vacancy-mediated diffusion of substitutional Cu paired with a vacancy on the Ru sublattice along the Σ3 (112)[1-10] symmetric tilt boundary of CsCl-type RuAl / r²SCAN (remark: not checked against measurements) / segregation energy from the same defect in bulk RuAl (negative if bound) -0.29 eV
diffusion of the Ru self-interstitial along the coincidence interface of RuAl(110) with N-terminated TiN(111), matched at 13:21 surface cells, rotated by 11.3°, TiN strained by 1.7% and -1.2% / RPBE (remark: the same calculation in r2SCAN missed its lab check; an idealized interface; metastable, as the host can rebuild around the defect) / segregation energy from the same defect in bulk RuAl (negative if bound) -1.45 eV
diffusion of the interstitial C along the coincidence interface of RuAl(110) with Ta-terminated WC-type TaN(0001), surface cell ratio 6:10, misorientation 24.7°, ε1 = 1.6% and ε2 = -0.5% in TaN / r²SCAN (remark: this method missed its lab check; an idealized interface) / segregation energy from the same defect in bulk RuAl (negative if bound) -1.26 eV